First-principles data

[DFT (r2SCAN)] La3Al4Si2 (C2/m): elastic stiffness constant C44 = 63.4 GPa, elastic stiffness constant C55 = 48.7 GPa, elastic stiffness constant C66 = 63.1 GPa, elastic stiffness constant C15 = -20.1 GPa, elastic stiffness constant C25 = -2.8 GPa, elastic stiffness constant C35 = -15.5 GPa
[r2SCAN+U] Sr3Mn2O6 (I4/mmm): elastic stiffness constant C11 = 254 GPa, elastic stiffness constant C12 = 105 GPa, elastic stiffness constant C13 = 62.7 GPa, elastic stiffness constant C33 = 200 GPa, elastic stiffness constant C44 = 68.3 GPa, elastic stiffness constant C66 = 105 GPa